{"compound": "monoclinic ordered Ge1.5Si1.5N4", "space_group": "Pm", "system": "+2.4% (100) biaxial strain", "method": "PBE+D3(BJ)", "harmonic average of the effective mass of holes over crystal directions [m0]": 1.125}
{"compound": "monoclinic Na2Zn2O3", "space_group": "P21/c", "system": "-3.6% (100) biaxial strain", "method": "r2SCAN meta-GGA", "harmonic average of the effective mass of holes over crystal directions [m0]": 0.826}
{"compound": "Ge5SiN8", "space_group": "F-43m", "method": "PBE+D3", "harmonic average of the effective mass of holes over crystal directions [m0]": 0.714}
{"compound": "perovskite HgTiO3", "space_group": "R-3c", "system": "uniaxially strained by +2% along [1-100], zero transverse strain", "method": "DFT (PBEsol)", "harmonic average of the effective mass of holes over crystal directions [m0]": 3.759, "energy relative to the unstrained structure [meV/atom]": 4.234, "σ_uniaxial (tensile > 0) [GPa]": 6.322}
{"compound": "tetragonal ordered BaHf0.5Ti0.5O3", "space_group": "P4/mmm", "system": "pressurized to 8 GPa", "method": "r2SCAN meta-GGA", "harmonic average of the effective mass of holes over crystal directions [m0]": 1.235}
{"compound": "rhombohedral ordered Ga0.75Al0.25N", "space_group": "R-3m", "system": "+0.75% (0001) biaxial strain", "method": "DFT (PBE)", "remark": "doubtful", "harmonic average of the effective mass of holes over crystal directions [m0]": 0.718}
{"compound": "ScSbTe3", "space_group": "P3m1", "method": "DFT-LDA", "harmonic average of the effective mass of holes over crystal directions [m0]": 0.680}
{"compound": "Sn3Ge3N8", "space_group": "R-3m", "method": "PBE+D3(BJ)", "remark": "doubtful", "harmonic average of the effective mass of holes over crystal directions [m0]": 1.152}
{"compound": "α-quartz-type CO2", "system": "pressurized to 5 GPa", "method": "DFT (PBEsol)", "harmonic average of the effective mass of holes over crystal directions [m0]": 1.701}
{"compound": "ScAlO3", "space_group": "R-3", "system": "R3 order with 64% unlike pairs", "method": "DFT (PBE)", "remark": "doubtful", "harmonic average of the effective mass of holes over crystal directions [m0]": 1.206}
{"compound": "GeF2", "space_group": "P212121", "system": "+3% uniaxial strain along [001]", "method": "DFT (PBE)", "harmonic average of the effective mass of holes over crystal directions [m0]": 2.430}
{"compound": "orthorhombic LaYHf2O7", "space_group": "Imma", "system": "+0.5% (100) biaxial strain", "method": "DFT (PBEsol)", "harmonic average of the effective mass of holes over crystal directions [m0]": 0.729, "energy relative to the unstrained structure [meV/atom]": 0.635, "half-trace of the in-plane stress tensor (compression negative) [GPa]": 1.730}
{"compound": "hexagonal ZnSnTe2", "space_group": "P-6m2", "method": "rev-vdW-DF2", "remark": "doubtful: the gap is so narrow that the bands may be inverted", "harmonic average of the effective mass of holes over crystal directions [m0]": 0.306}
{"compound": "orthorhombic TaSbO5", "space_group": "Pmc21", "method": "DFT (PBE)", "remark": "doubtful: the gap is so narrow that the bands may be inverted", "harmonic average of the effective mass of holes over crystal directions [m0]": 2.203}
{"compound": "orthorhombic BaSi6N8", "space_group": "Imm2", "system": "+1% (100) biaxial strain", "method": "DFT (PBE)", "harmonic average of the effective mass of holes over crystal directions [m0]": 1.662, "energy relative to the unstrained structure [meV/atom]": 2.557, "half-trace of the in-plane stress tensor (compression negative) [GPa]": 3.459}
{"compound": "GeSSe", "system": "nanosheet, fixed SnSSe cell", "method": "DFT (PBEsol)", "harmonic average of the effective mass of holes over crystal directions [m0]": 0.419}